Calculated properties

Task: estimate the ωB97M-V/C-PCM//B3LYP-D4 result for H$_3$PO$_4$-induced splitting of Ge(OH)F$_2$-OGe(OH)$_3$ (GeO$_2$ model cluster) at its Ge–O bond under aqueous conditions (3 additional explicit water molecules, 1 M etchant, associative mechanism) (remark: this method missed its lab check).
Answer: Δ‡G at 25 °C (greatest increase from the reactants or any preceding local minimum, counting those off the path) 40.9 kJ/mol and log10 of the pseudo-first-order Eyring rate constant per bond in s⁻¹ at 25 °C and 1 mol/L etchant 5.6

Q: What does ωB97M-V/SMD//B3LYP-D4 give for the wet-etch reaction in which liquid water breaks the Ge-Ge bond of germanium modeled as a Ge(GeH$_3$)$_2$F-GeH$_3$ cluster (alt. to lowest path found, direct mechanism with no adduct intermediate, pure H₂O, 3 additional explicit H₂O) (remark: this method missed its lab check; ωB97M-V's barriers for Ge and SiGe are far above those from measured etch rates)?
A: The activation free energy at 25 °C (largest rise from the reactants or any earlier minimum) is 154.2 kJ/mol.

Q: What does PBE0-D3(BJ)/SMD//B3LYP-D4 give for the aqueous cleavage of the Ti-O bond of Ti(OH)3-OTi(OH)3 (a cluster model of TiO2) by NH3 (3 further explicit waters, etchant at 1 mol/L, an alternative to the lowest path found, a path on which the metal first binds the new group) (remark: this method missed its lab check; the metal has fewer neighbors than in many solids, so may react far more easily than its film; the metal may hold too few waters; ωB97M-V's barriers on metals are below measured ones; forms with a further bridge, which can be much lower, were left out)?
A: The activation free energy at 25 °C (largest rise from the reactants or any earlier minimum) is 69.1 kJ/mol.

Q: What does PBE0-D3(BJ)/SMD//B3LYP-D4 give for H$_2$SO$_4$-induced splitting of Si(OH)$_2$F-OSiH$_3$ (SiO$_2$ model cluster) at its Si–O bond under aqueous conditions (associative mechanism, 3 additional explicit waters, preformed etchant complex at 1 mol/L) (remark: this method missed its lab check)?
A: The activation free energy at 25 °C (largest rise from the reactants or any earlier minimum) is 71.0 kJ/mol and the per-bond log10 TST rate (rate in s⁻¹) for 1 M preassociated etchant at T = 25 °C is 0.4.

Task: estimate the ωB97M-V/C-PCM//B3LYP-D4 result for the aqueous cleavage of the Si-O bond of Si(OH)2-O in the ring Si(OH)2O(SiH2O)2 (a cluster model of strained SiO2) by F⁻ (3 additional explicit water molecules, 1 M etchant, associative mechanism) (remark: this method missed its lab check).
Answer: activation free energy at 25 °C (largest rise from the reactants or any earlier minimum) 37.8 kJ/mol and log10 of the pseudo-first-order Eyring rate constant per bond in s⁻¹ at 25 °C and 1 mol/L etchant 6.2

Q: What does LC-ωPBE-D3(BJ)/SMD//B3LYP-D4 give for the aqueous cleavage of the Si-O bond of Si(OH)2(O⁻)-OSiH3 (a cluster model of SiO2 in an alkali) by HF (3 further explicit waters, etchant at 1 mol/L, associative path) (remark: this method missed its lab check)?
A: The activation free energy at 25 °C (largest rise from the reactants or any earlier minimum) is 48.4 kJ/mol and the log10 of the pseudo-first-order Eyring rate constant per bond in s⁻¹ at 25 °C and 1 mol/L etchant is 4.3.

Task: estimate the r²SCAN-D4/SMD//B3LYP-D4 result for breaking of the In–O bond in the In$_2$O$_3$ model compound In(OH)$_2$(H$_2$O)-OIn(OH)$_2$(H$_2$O) by the HO$_2$⁻ ion (its O–O bond remaining unbroken) under aqueous conditions (3 additional explicit water molecules, 1 M etchant, pathway in which the metal first binds the incoming group) (remark: this method missed its lab check; the metal has fewer neighbors than in many solids, so may react far more easily than its film; the metal may hold too few waters; ωB97M-V's barriers on metals are below measured ones; forms with a further bridge, which can be much lower, were left out).
Answer: activation free energy at 25 °C (largest rise from the reactants or any earlier minimum) 41.1 kJ/mol and log10 of the pseudo-first-order Eyring rate constant per bond in s⁻¹ at 25 °C and 1 mol/L etchant 5.6

Q: What does ωB97M-V/SMD//B3LYP-D4 give for the breaking of the Si-Si bond by HF in aqueous solution (SiGe modeled as the cluster SiH$_2$(OH)-Si(GeH$_3$)$_3$) (3 additional explicit H₂O, etchant at 1 mol L⁻¹, alternative pathway (associative) rather than the lowest found) (remark: this method missed its lab check)?
A: The activation free energy at 25 °C (largest rise from the reactants or any earlier minimum) is 69.6 kJ/mol.

Task: estimate the PBE0-D3(BJ)/SMD//B3LYP-D4 result for the aqueous cleavage of the Si-O bond of Si(OSiH3)2(SiH3)-OSiH3 (a cluster model of silicon's native oxide) by HF with H3O⁺ (3 further explicit waters, etchant at 1 mol/L, its parts already together, associative path) (remark: this method missed its lab check).
Answer: activation free energy at 25 °C (largest rise from the reactants or any earlier minimum) 68.6 kJ/mol and per-bond log10 TST rate (rate in s⁻¹) for 1 M preassociated etchant at T = 25 °C 0.8

Task: estimate the ωB97M-V/C-PCM//B3LYP-D4 result for Si–Ge bond cleavage in Si(GeH$_3$)(OH)$_2$-GeH$_3$ (a cluster model of SiGe) by OH⁻ in aqueous solution (3 additional explicit water molecules, 1 M etchant, associative mechanism) (remark: this method missed its lab check; ωB97M-V's barriers for Ge and SiGe are far above those from measured etch rates).
Answer: activation free energy at 25 °C (largest rise from the reactants or any earlier minimum) 44.4 kJ/mol and log10 of the pseudo-first-order Eyring rate constant per bond in s⁻¹ at 25 °C and 1 mol/L etchant 5.0

Q: What does LC-ωPBE-D3(BJ)/SMD//B3LYP-D4 give for the aqueous cleavage of the Si-Si bond of SiH2(OH)-SiH2SiH3 (a cluster model of silicon) by F⁻ (3 further explicit waters, etchant at 1 mol/L, associative path) (remark: this method missed its lab check)?
A: The activation free energy at 25 °C (largest rise from the reactants or any earlier minimum) is 71.3 kJ/mol and the log10 of the pseudo-first-order Eyring rate constant per bond in s⁻¹ at 25 °C and 1 mol/L etchant is 0.3.

Q: What does ωB97M-V/SMD//B3LYP-D4 give for the aqueous cleavage of the Zn-O bond of Zn(OH)(H2O)2-OZn(OH)(H2O)2 (a cluster model of an oxide of In, Ga, Zn or Sn, such as IGZO or ITO) by H2PO4⁻ (3 further explicit waters, etchant at 1 mol/L, an alternative to the lowest path found, a path on which the metal first binds the new group) (remark: this method missed its lab check; the metal has fewer neighbors than in many solids, so may react far more easily than its film; the metal may hold too few waters; ωB97M-V's barriers on metals are below measured ones; forms with a further bridge, which can be much lower, were left out)?
A: The activation free energy at 25 °C (largest rise from the reactants or any earlier minimum) is 33.7 kJ/mol.

Q: What does ωB97M-V/C-PCM//B3LYP-D4 give for the aqueous cleavage of the Si-Si bond of Si(OH)3-SiH3 (a cluster model of silicon) by water (3 further explicit waters, in pure water, associative path) (remark: this method missed its lab check)?
A: The activation free energy at 25 °C (largest rise from the reactants or any earlier minimum) is 103.9 kJ/mol and the log₁₀(k$_{TST}$/s⁻¹) per bond (pure H₂O, 25 °C) is -5.4.

Task: estimate the DLPNO-CCSD(T)/CBS//B3LYP-D4 plus ωB97M-V/SMD solvation result for the aqueous cleavage of the Si-N bond of SiH(NH2)2-NHSiH3 (a cluster model of hydrogen-rich nitride or polysilazane) by F⁻ (3 additional explicit water molecules, 1 M etchant, associative mechanism) (remark: this method missed its lab check; ωB97M-V's Si-N barriers are far below those from measured etch rates).
Answer: activation free energy at 25 °C (largest rise from the reactants or any earlier minimum) 74.5 kJ/mol and log10 of the pseudo-first-order Eyring rate constant per bond in s⁻¹ at 25 °C and 1 mol/L etchant -0.3

Q: What does ωB97M-V/SMD//B3LYP-D4 give for aqueous Si-N bond scission in Si(OH)F$_2$-NHSiH$_3$ (a cluster representing silicon nitride) by HF in the presence of H$_3$O⁺ (microsolvated by 3 additional H2O, c(preassociated etchant) = 1 mol/L, competing associative path, not the lowest path found) (remark: this method missed its lab check; rough, as a constrained structure stands in for a saddle; ωB97M-V's Si-N barriers are far below those from measured etch rates)?
A: The activation free energy at 25 °C (largest rise from the reactants or any earlier minimum) is 48.0 kJ/mol.

Task: estimate the r²SCAN-D4/SMD//B3LYP-D4 result for the GeH$_2$(GeH$_3$)-GeH$_3$ + HOCl reaction in water (Ge–Ge bond oxidation, Ge cluster model) (3 additional explicit water molecules, 1 M etchant, single-step oxidation) (remark: this method missed its lab check; B3LYP-D4 and ωB97M-V disagree, so the saddle may be misplaced; ωB97M-V's barriers for Ge and SiGe are far above those from measured etch rates).
Answer: activation free energy at 25 °C (largest rise from the reactants or any earlier minimum) 90.0 kJ/mol and log10 of the pseudo-first-order Eyring rate constant per bond in s⁻¹ at 25 °C and 1 mol/L etchant -3.0

Task: estimate the r²SCAN-D4/SMD//B3LYP-D4 result for Si–N bond cleavage in the silicon oxynitride cluster model Si(OSiH$_3$)(NH$_2$)$_2$-NHSiH$_3$ by OH⁻ in aqueous solution (3 additional explicit H₂O, etchant at 1 mol L⁻¹, alternative pathway (associative) rather than the lowest found) (remark: this method missed its lab check; ωB97M-V's Si-N barriers are far below those from measured etch rates).
Answer: activation free energy at 25 °C (largest rise from the reactants or any earlier minimum) 51.6 kJ/mol

Q: What does ωB97M-V/C-PCM//B3LYP-D4 give for the aqueous cleavage of the Zn-O bond of Zn(OH)(H2O)2-OSn(OH)3 (a cluster model of an oxide of In, Ga, Zn or Sn, such as IGZO or ITO) by H3PO4 (3 further explicit waters, etchant at 1 mol/L, a path on which the metal first binds the new group) (remark: this method missed its lab check; the metal has fewer neighbors than in many solids, so may react far more easily than its film; the metal may hold too few waters; ωB97M-V's barriers on metals are below measured ones; forms with a further bridge, which can be much lower, were left out)?
A: The activation free energy at 25 °C (largest rise from the reactants or any earlier minimum) is 20.8 kJ/mol and the log10 of the pseudo-first-order Eyring rate constant per bond in s⁻¹ at 25 °C and 1 mol/L etchant is 9.2.

Q: What does r²SCAN-D4/SMD//B3LYP-D4 give for the breaking of the silicon-hydrogen bond in Si(GeH$_3$)$_2$(OH)-H (a molecular model of SiGe) by the F⁻ ion in water (3 additional explicit H₂O, etchant at 1 mol L⁻¹, alternative pathway (associative) rather than the lowest found) (remark: this method missed its lab check)?
A: The activation free energy at 25 °C (largest rise from the reactants or any earlier minimum) is 69.0 kJ/mol.

Q: What does ωB97M-V/C-PCM//B3LYP-D4 give for the aqueous cleavage of the Si-C bond of Si(OH)3-CH3 (a cluster model of a low-k organosilicate) by H3PO4 (3 further explicit waters, etchant at 1 mol/L, an alternative to the lowest path found, direct path with no adduct) (remark: this method missed its lab check)?
A: The activation free energy at 25 °C (largest rise from the reactants or any earlier minimum) is 185.4 kJ/mol.

Task: estimate the LC-ωPBE-D3(BJ)/SMD//B3LYP-D4 result for the aqueous cleavage of the Si-O bond of Si(OH)3-OSiH3 (a cluster model of SiO2) by HF with acetic acid (3 further explicit waters, etchant at 1 mol/L, its parts already together, associative path) (remark: this method missed its lab check).
Answer: activation free energy at 25 °C (largest rise from the reactants or any earlier minimum) 49.0 kJ/mol and per-bond log10 TST rate (rate in s⁻¹) for 1 M preassociated etchant at T = 25 °C 4.2

Task: estimate the LC-ωPBE-D3(BJ)/SMD//B3LYP-D4 result for the aqueous-phase reaction of H2O with SiH$_2$(OH)-SiH(SiH$_3$)$_2$ (Si cluster model) that breaks the Si-Si bond (alt. to lowest path found, associative mechanism, pure H₂O, 3 additional explicit H₂O) (remark: this method missed its lab check).
Answer: activation free energy at 25 °C (largest rise from the reactants or any earlier minimum) 98.0 kJ/mol

Q: What does ωB97M-V/C-PCM//B3LYP-D4 give for the aqueous cleavage of the Si-O bond of Si(OH)-O at a bridgehead of the cage Si(OSiH2O)3SiH (a cluster model of SiO2) by water (3 additional explicit water molecules, pure water, associative mechanism) (remark: this method missed its lab check)?
A: The activation free energy at 25 °C (largest rise from the reactants or any earlier minimum) is 104.6 kJ/mol and the log₁₀(k$_{TST}$/s⁻¹) per bond (pure H₂O, 25 °C) is -5.5.

Q: What does LC-ωPBE-D3(BJ)/SMD//B3LYP-D4 give for the aqueous cleavage of the In-N bond of InCl2(H2O)-NH2 (a cluster model of InN) by OH⁻ (3 further explicit waters, etchant at 1 mol/L, hydrolysis) (remark: this method missed its lab check; the metal has fewer neighbors than in many solids, so may react far more easily than its film; the metal may hold too few waters; ωB97M-V's barriers on metals are below measured ones)?
A: The activation free energy at 25 °C (largest rise from the reactants or any earlier minimum) is 42.3 kJ/mol and the log10 of the pseudo-first-order Eyring rate constant per bond in s⁻¹ at 25 °C and 1 mol/L etchant is 5.4.